Compound & Symmetry & System & Functional & Remark & Result \\
\hline
Ba2Sr2Mg4Si3Ge & I4mm & - & optB88-vdW & - & DOS near EF (about ±0.4 eV) 0.151 states/eV per atom \\
BeCd4Se3Te2 & Imm2 & 3 GPa & DFT-HSE06 & - & cell parameter a 4.184 Å; unit-cell edge length b 4.225 Å; unit cell dimension c 30.75 Å; crystallographic density Dx 5.809 g/cm^3; avg. NN distance rNN 2.568 Å; shortest center-to-vertex distance in the Te coordination polyhedron 2.453 Å \\
CaYPt2 & P4/mmm & -0.75% uniaxial strain along [001] & DFT-r2SCAN & - & mean atomic volume 21 A^3/atom \\
TaMoRu3Ag3 & P-6m2 & - & DFT-PBEsol & - & DOS near EF (about ±0.2 eV) 0.815 states/eV per atom; polycrystalline shear modulus in the Voigt-Reuss-Hill approximation 86.98 GPa; Hill Young's modulus EH 232.6 GPa; stiffness matrix element C11 357.3 GPa; stiffness matrix element C12 191.6 GPa; stiffness matrix element C13 161.7 GPa \\
Pd4AuSn & C2/m & -1.5% axial strain in the [001] direction & SOGGA & - & mean atomic volume 15 A^3/atom \\
Y2CN2O2 & P6_3/mmc & - & AM05 & - & average ε∞ 4.064; directionally averaged long-wavelength refractive index 2.016; birefringence (ne − no) 0.315 \\
Al4InP3Se3 & Pmm2 & constrained to the Al4GaP3Se3 lattice & DFT-r2SCAN & - & calculated minimum direct band gap 1.560 eV \\
ordered In0.75Al0.25Sb & Amm2 & - & DFT-HSE06 & - & calculated bandgap energy 0.7 eV \\
TiNbZn6 & P4/mmm & - & DFT-PBEsol & - & lowest zone-center optical phonon frequency (negative if imaginary) 111.6 cm-1; ρab (phonon-limited, 300 K) 21.67 micro-ohm cm; 300 K lattice-scattering resistivity along c 26.67 micro-ohm cm; λep 0.260; electronic MFP λe (T = 300 K) 6.857 nm \\
Sc4Au3Tl & R-3m & 3 GPa & DFT-HSE06 & - & calculated bandgap energy 0.0 eV \\
SnGe3S2Se2 & R3m & 6 GPa & SG4 & - & mean atomic volume 19 A^3/atom \\
La2Ga2Te3Se & Pm & - & DFT-HSE06 & - & mean atomic volume 28 A^3/atom \\
SrCdCu4O6 & Pmm2 & +1.2% biaxial strain parallel to (001) & WC & - & DOS near EF (about ±0.4 eV) 0.306 states/eV per atom \\
WMoRuCo & Pmm2 & - & DFT-PBEsol & - & lowest zone-center optical phonon frequency (negative if imaginary) 89.38 cm-1; λep 0.942; electronic MFP λe (T = 300 K) 2.704 nm \\
BaCo2C2 & I4/mmm & - & MS1 & - & mean atomic volume 13 A^3/atom \\
rhombohedral tungsten disulfide & - & +4.5% shear, axes [11-20] and [0001] & HSE06+D3 & - & lowest zone-center optical phonon frequency (negative if imaginary) 308.8 cm-1 \\
CsAlTe2 & C2/c & - & HSE12s & - & mean atomic volume 43 A^3/atom \\
Nb2WMo & Cmm2 & - & rev-vdW-DF2 & - & DOS near EF (about ±0.2 eV) 0.650 states/eV per atom; average electron speed at the Fermi level 6.234 10⁵ m/s \\
BaTa2O6 (barium metatantalate) & P-31m & +1.6% biaxial strain parallel to (0001) & BLYP & - & strain energy per atom 6.140 meV atom⁻¹; mean in-plane stress σ∥ (positive = tensile) 4.117 GPa \\
BaLaSn2Ge2 & P-3m1 & - & DFT-r2SCAN & - & calculated bandgap energy 0.0 eV \\
Ba2VS2Se2 & I4/mmm & - & DFT-PBEsol & - & mean atomic volume 25 A^3/atom \\
NiPtF6 & R-3 & -0.75% biaxial strain parallel to (10-10) & DFT-PBEsol & - & maximum site-projected spin moment 1.609 μB; strain energy per atom 0.405 meV atom⁻¹; mean in-plane stress σ∥ (positive = tensile) -0.717 GPa \\
AuCuCoSn & P3m1 & - & DFT-HSE06 & without LO-TO splitting & highest phonon wavenumber at q = 0 (without LO–TO splitting) 263 cm-1 \\
BiSbO4 (bismuth antimonate) & I4_1/a & - & DFT (LDA) & - & E_form -1.3 eV per atom \\
SrHg2Al2 & Fmmm & - & DFT-PBEsol & - & DOS near EF (about ±0.4 eV) 0.376 states/eV per atom; highest Γ-point phonon frequency of the simulation cell 248.4 cm-1 \\
Ge2Si & P-3m1 & - & DFT-PBEsol & - & mean atomic volume 22 A^3/atom \\
TiNi4Al5 & P4/mmm & constrained to the CoNi4Al5 lattice & DFT-PBEsol & - & DOS near EF (about ±0.2 eV) 0.451 states/eV per atom \\
Ca2LaTaO6 & R-3 & -1.6% biaxial strain in the (0001) plane & DFT-r2SCAN & - & lowest zone-center optical phonon frequency (negative if imaginary) 117.8 cm-1; average ε∞ 4.064; directionally averaged long-wavelength refractive index 2.016; birefringence (ne − no) 0.005 \\
Cs4Sn3PbSb4 & P3m1 & -0.8% biaxial strain parallel to (10-10) & DFT-HSE06 & - & mean atomic volume 42 A^3/atom \\
MgZnCdSe2Te & P1 & - & DFT-PBEsol & - & transverse acoustic velocity vT in polycrystalline form 1.880 km/s; θD^el 208.7 K \\
Zr3ScCd4 & I4mm & constrained to the Zr3ScAu4 lattice & DFT-PBEsol & - & lowest zone-center optical phonon frequency (negative if imaginary) 59.56 cm-1 \\
SrLaAg2P2 & P-3m1 & - & DFT-HSE06 & - & DOS near EF (about ±0.2 eV) 0.299 states/eV per atom; polycrystalline shear modulus in the Voigt-Reuss-Hill approximation 40.05 GPa; Hill Young's modulus EH 101.2 GPa; stiffness matrix element C11 150.8 GPa; stiffness matrix element C12 54.08 GPa; stiffness matrix element C13 40.95 GPa \\